Compound; Case; Theory; Remark; Summed infrared intensity of their stretches (after the step, field normal to the surface) [km/mol]
Si₀.₅Ge₀.₅(100)-(2×1):H (one H bonded to each dimer atom); those unreacted Si-H bonds that were held in place (3 per cell) around the step Si-H* + SiMe3(NMe2) → Si-SiMe3* + HNMe2, 1.2 nm² surface cell; finite-field PBEsol; "not checked against measurements; one random arrangement of the alloy; the product may have lower forms; each bond is taken as a local mode"; 30